{"formula": "amorphous oxide with a metal composition of In:Ga:Zn = 1:3:2", "case": "Zn atom (bonded to 5 O at 1.95 to 2.26 Å), undefected host, quenched structure no. 3", "xc": "r²SCAN with semicore states", "remark": "such values missed their lab check; a learned potential made the glass", "C_Q (e²qQ/h) of ⁶⁷Zn [MHz]": 19.0}
{"formula": "SiO2(101) (α-cristobalite, OSiMe3: 2.4 nm⁻², OH: 2.4 nm⁻²)", "case": "surface Si atom (bonded to O and 2 C, and to O of the adsorbate; 1.3 Å below the adsorbate-free surface's top heavy atom) beside reacted H2O2 (split into CH4O (with CH3 from the slab, with no bond to the surface) and OH (on Si)), areal coverage of 0.61 per square nanometer", "xc": "r²SCAN ΔSCF on r²SCAN+rVV10 geometries", "remark": "its lab check passed, but had no case like this; one of several forms of this termination; other products may be lower", "Si 2p3/2 XPS peak position on a binding-energy scale zeroed at the adsorbate-free surface's vacuum level and calibrated with one measured line [eV]": 105.91, "Si 2p3/2 core-level shift with respect to the substrate line [eV]": -1.93, "initial-state contribution to the substrate-referenced silicon 2p3/2 binding-energy shift [eV]": -1.83, "ΔBE_final(Si 2p3/2) vs. substrate peak [eV]": -0.10}
{"formula": "nickel disilicide (NiSi2)", "sg": "Fm-3m, #225", "case": "off-center Cl_Ni", "xc": "RPBE + defect scattering theory", "remark": "not checked against measurements; the real crystal may never be dilute in its defects", "dρ_0/dc (c → 0) [μΩ cm per at.%]": 33.6}
{"formula": "O_i in a-In2O3", "case": "O_a–O_b peroxo species when q = 0, r(O_a–In) = 2.13, 2.32 Å, r(O_b–In) = 2.18, 2.20, 2.47 Å", "xc": "DFT-r2SCAN", "remark": "a learned potential made the glass; not checked against measurements, and a related check on crystals missed; a single hole may be bound too weakly; one site in one model; the holes would rather be in the valence band", "effective U of the defect [eV]": 0.51}
{"formula": "Zn5Ca", "sg": "P6/mmm, #191", "case": "crystal structure from r2SCAN", "xc": "DFT-r2SCAN", "Sharvin conductance per unit area through the (0001) plane [×10¹⁵ S/m²]": 0.570, "Sharvin conductance per unit area through the (10-10) plane [×10¹⁵ S/m²]": 0.560, "Sharvin conductance per unit area through the (11-20) plane [×10¹⁵ S/m²]": 0.589, "Sharvin conductance per unit area through the (10-11) plane [×10¹⁵ S/m²]": 0.654}
{"formula": "the gas-phase dissociative electron attachment e⁻ + PtHMe3 → PtHMe2 + CH3⁻", "xc": "r²SCAN-D4//ωB97X-D3(BJ)", "remark": "not checked against measurements", "thermodynamic energy threshold E_thr at 0 K [eV]": 1.80}
{"formula": "α-molybdenum disilicide", "sg": "I4/mmm, #139", "xc": "DFT-r2SCAN", "remark": "not checked against measurements", "Mo p-orbital share of the PDOS at E_F [%]": 1, "Mo-d fraction of the projected DOS at the Fermi energy [%]": 67, "Si s-state weight in the summed PDOS at E_F [%]": 1, "Si p-orbital share of the PDOS at E_F [%]": 30, "Si-d fraction of the projected DOS at the Fermi energy [%]": 2}
{"formula": "Hf(NMe2)4 adsorbed on bare monoclinic HfO2(-111)", "case": "coverage 0.76 per nm², intact", "xc": "RPA+rSE@PBEsol//r²SCAN+rVV10", "remark": "not checked against measurements", "E_ads (negative for stable adsorption) [eV]": -4.06}
{"formula": "ZrO2 with the monoclinic P21/c structure, La acceptors on 18.8% of the cation sublattice, O-site vacancies (4.69%) providing charge compensation", "case": "relaxed lattice parameters and positions (zero stress), one Zr26La6O61 SQS, no configurational averaging", "xc": "r²SCAN+rVV10", "average dynamical charge of La, Born (transverse) [e]": 4.31, "average dynamical charge of Zr, Born (transverse) [e]": 5.18, "average dynamical charge of O, Born (transverse) [e]": -2.63}
{"formula": "SiGe (F-43m) with Bi on 3.12% of the Ge sites (7.3×10²⁰ cm⁻³)", "case": "ordered alloy, periodic array of neutral dopants, at the undoped r2SCAN lattice, no spin-orbit coupling", "xc": "DFT-r2SCAN", "remark": "the same calculation in HSE06 missed its lab check", "Drude effective mass of the dopant-free host with as many conduction electrons, modelled with rigid bands [m_e]": 0.370, "rigid-band unscreened plasma energy of the pristine host at equal electron density [eV]": 1.65}
{"formula": "gas-phase reaction IrF5 + NH3 → IrF4(NH2) + HF", "xc": "CCSD(T)//PBE0-D3(BJ)", "remark": "not checked against measurements; the reactants first form a complex; the products need a change of spin; the barrier from the reactants' complex may be much higher", "ΔH‡ (298 K), one step, relative to separated reactants [kJ/mol]": -120.8}
{"formula": "initially bare wurtzite ZnO(10-10) with 8.9 × 10¹⁴ O cm⁻² replaced by S", "case": "surface unit cell of 1.34 nm²", "xc": "r²SCAN+rVV10", "remark": "a rebuilt layer, which a real surface needn't reach", "HOMO level of the slab's upper half relative to vacuum [eV]": -6.31, "conduction band minimum of the slab's upper half relative to vacuum [eV]": -4.11}
{"formula": "H-terminated Si(001)-(2×1) under −3.0% in-plane strain", "case": "reaction Sn (second layer) + Si (top layer) → Sn (top layer) + Si (second layer) (direct exchange between the top two layers; the two bonded atoms swap places directly, with no adatom or vacancy to help), surface cell area 2.22 nm²", "xc": "r²SCAN+rVV10", "ZPE correction to the barrier [eV]": -0.08, "zero-point energy correction to the reaction energy [eV]": -0.03}
{"formula": "pair of neutral Mo and Tl atoms in vacuum", "case": "unrestricted formalism, lowest electronic state obtained", "xc": "scalar-relativistic r²SCAN", "twice the total spin projection (2S_z) at 0.9 Å": 1, "twice the total spin projection (2S_z) at 1 Å": 1, "twice the total spin projection (2S_z) at 1.1 Å": 1, "twice the total spin projection (2S_z) at 1.2 Å": 1, "twice the total spin projection (2S_z) at 1.4 Å": 1, "twice the total spin projection (2S_z) at 2 Å": 5}
{"formula": "wurtzite ZnO with Mg on 16.7% of the cation sites", "case": "(0001) film at 0% biaxial strain, one quasi-random Zn40Mg8O48 cell", "xc": "DFT-PBEsol", "remark": "not checked against measurements", "lattice constant a [Å]": 3.236, "c-axis lattice constant [Å]": 5.198}
{"formula": "breakdown of RhO(CH2CHCH2) already adsorbed on rhodium (111) into RhO* and CH2CHCH2*", "xc": "rev-vdW-DF2", "remark": "this method puts whole depositions too far uphill", "ΔE_r (each adsorbed species calculated separately) [eV]": 0.39}